Crystal & System & Functional & Remark & Result \\
\hline
HfO$_{2}$ (amorphous, 6.7 surface OH per nm²) & C atom (in C6H17HfN2O; bonded to 2 H, N and C; 2.5 Å above the adsorbate-free surface's top heavy atom) of the adsorbed product of the step O-Hf(NEtMe)3* + H2O → O-Hf(NEtMe)2(OH)* + HNEtMe (earlier: Hf(NEtMe)4 binds at O-H and loses NEtMe as HNEtMe), adsorption density 0.84 nm⁻² & r²SCAN ΔSCF on r²SCAN+rVV10 geometries & its lab check passed, but had no case like this; one small patch, and a learned potential made the glass; the product may have lower forms & C 1s core ionization energy (relative to the vacuum level of the surface with no adsorbate, calibrated using one experimental peak) 289.74 eV \\
Ru(acac)2(CO)$_{2}$* → Ru(CH$_{3}$C(O)CHC(CH$_{2}$)O)(acac)(CO)$_{2}$* + H* (acac = acetylacetonate) on Ru(0001) with a preadsorbed NH layer of 3.8 per nm² & 1.59 nm² cell, acac: acetylacetonate & harmonic transition-state theory on r²SCAN+rVV10//rev-vdW-DF2 & the same calculation in rev-vdW-DF2 missed its lab check on clean surfaces' barriers; any barrier to entering the layer is left out; may be too fast, as any rise to the separated fragments isn't counted & log10 of the reactive sticking coefficient at 300 °C, neglecting site blocking by the layer 0.0 \\
Si (Fd-3m) with Mn on 3.12% of the Si sites (1.5×10²¹ cm⁻³) & periodic array of neutral dopants, at the undoped r2SCAN lattice, no spin-orbit coupling & HSE06 on r²SCAN geometries & not checked against measurements; its carriers are neither clearly free nor bound; the valence band edge is ill-defined & average energy of the lowest minority-spin Mn d-like level in the conduction band referenced to the VBM 2.19 eV; bottom edge of the lowest Mn d level (minority spin) in the CB relative to the VBM 1.81 eV; upper edge of the lowest minority-spin Mn d band in the conduction band, above the VBM 2.31 eV; filling of the lowest minority-spin manganese d level in the conduction band 0.0 %; Mn-projected weight of the lowest spin-minority Mn d state in the conduction band 52 % \\
the first transition state in the aqueous oxidation of the Zn-Te bond of Zn(OH)(H2O)2-TeH (a cluster model of ZnTe) by Br2 & 3 further explicit waters, etchant at 1 mol/L, multistep oxidation; at this point: Te-Br forms & ωB97M-V/SMD//B3LYP-D4 & - & WBI(Zn–Te_leaving) 0.41; intrinsic atomic orbital partial charge on the central zinc atom 1.43 e; charge of the departing Te atom in the intrinsic atomic orbital basis -0.67 e \\
indium zinc oxide (amorphous, 1 In per 2 Zn) & O atom (bonded to 4 In; 2.95 Å from the defect) at an O vacancy (charge +2; the missing O was bonded to 2 In and 2 Zn; nearest metals Zn at 1.7 Å, In at 2.2 Å, In at 2.3 Å, Zn at 2.9 Å and Zn at 3.2 Å) & r2SCAN & not checked against measurements; a learned potential made the glass; without the cell's charged background, about 0.2 eV higher per unit of positive charge; with the core hole its sign may differ & initial-state chemical shift of the O 1s binding energy from its mean in the defect-free film -0.05 eV; initial-state ΔBE(O 1s) vs. the same atom without the defect 0.04 eV \\
amorphous In-Ga-Zn oxide (In:Ga:Zn = 5:1:6) & O atom (of a hydroxyl; neighbours In at 2.06 Å (which has 6 O), In at 2.42 Å (5 O); H at 0.983 Å; 0.98 Å from the defect) at interstitial H (charge +1; as a hydroxyl; nearest metals Ga at 2.4 Å, In at 2.6 Å, Zn at 2.9 Å, In at 3.1 Å and In at 3.2 Å) & r²SCAN with a full core hole & such values missed their lab check; a learned potential made the glass & ΔE$_{onset}$ (O K-edge XAS, relative to the same atom without the defect) 0.89 eV; O K-edge NEXAFS centroid shift referenced to the same atom without the defect 0.75 eV \\
a single W adatom on Ta(110) with Zr in a quarter of its top layer & - & r²SCAN+rVV10 & not checked against measurements; the slab's magnetism may be an artefact; the added element's arrangement is assumed & ΔE$_{hop}$, easy direction 1.616 eV; barrier for replacement of a surface-layer atom by the adatom (exchange process) 2.121 eV \\
N diffusion along the Σ3(111)[1$\bar{1}$0] symmetric tilt GB in bcc W & - & r2SCAN & this method missed its lab check & interstitial N E$_{m}$ ∥ [1$\bar{1}$0] 2.37 eV; interstitial N E$_{m}$ ∥ [11$\bar{2}$] 2.37 eV \\